Simulation summary

Calculations on cubic Nb3Zn (space group Pm-3m, #221) (in the Zr3Zn lattice) with SG4 yield a density of states within about 0.2 eV of the Fermi level of 1.516 states/eV per atom, a mean Fermi velocity of 2.899 10⁵ m/s, a Drude plasma energy (mean over directions) of 5.334 eV and a resistivity times mean free path, ρλ (mean over directions) of 6.732 10⁻¹⁶ Ω m².

With PET-OMat-S (machine-learned potential), we obtain for GaAl4N5 (space group Immm) a bulk modulus of 258 GPa.

With PBEsol, we obtain for LaPdZnSi2 (space group I-4m2) (on the lattice of LaPdZnGe2) a density of states within about 0.2 eV of the Fermi level of 0.255 states/eV per atom.

With HSE06, we obtain for hexagonal ordered W0.2Mo0.8C (space group P-6m2, #187) (remark: doubtful: it includes the strain energy of another functional's geometry) an energy of formation of -0.2 eV per atom.

Calculations on orthorhombic In3Ga2AlSb6 (space group C222, #21) with r2SCAN yield a density of 5.365 g/cm³, a mean distance to the nearest neighbour of 2.718 Å, a lattice constant a of 6.340 Å, a lattice constant b of 19.01 Å, a lattice constant c of 6.375 Å and a mean distance from the Sb site to its 4 nearest neighbours of 2.752 Å.

Calculations on AuGaSe2 (space group P-4m2) (on the lattice of AgGaSe2) with BEEF-vdW (remark: without LO-TO splitting) yield a top optical phonon of 241 cm⁻¹.

Calculations on tetragonal Mg4RhPd (space group P4/mmm, #123) with SCAN+rVV10 yield an energy of formation of -0.5 eV per atom.

Calculations on SrPdH6 (space group R-3m) (-2.25% uniaxial strain along [0001], other dimensions held) with r2SCAN yield a static permittivity of 12.